According to hybrid DFT (HSE06), Ti<sub>2</sub>WCo<sub>6</sub>Ni<sub>3</sub> (R3m) has a formation enthalpy of 0.14 eV atom⁻¹.
According to DFT (LDA), KSeO<sub>2</sub>F (P2<sub>1</sub>/m) (remark: doubtful: it includes the strain energy of another functional's geometry) has a formation enthalpy of -1.78 eV atom⁻¹.
According to DFT (LDA), SrAu<sub>2</sub>SnSe<sub>4</sub> (I222) has a computed minimum direct band gap of 0.976 eV.
At the DFT-PBEsol level, ZnN<sub>6</sub> (C2) (at p = 2 GPa) shows a median energy of optical excitations of 5.705 eV.
According to hybrid DFT (HSE06), Au<sub>2</sub>NiSn (R3m) has a lowest zone-center optical phonon frequency (negative if imaginary) of 84.79 1/cm.
According to WC, Rb<sub>2</sub>PbCl<sub>4</sub> (C2/m) has an atomic volume of 31.5 Å^3/atom.
At the hybrid DFT (HSE06) level, LuFeNO (P4/mmm) (↑↑↓↓ spin order) (remark: doubtful: the cells may be in different spin or electronic states, so their differences needn't come from the stated change) shows a computed E<sub>g</sub> of 0.33 eV.
According to DFT-PBEsol, A15 Mo3Sn (Pm-3n) has an atomic volume of 16.2 Å^3/atom.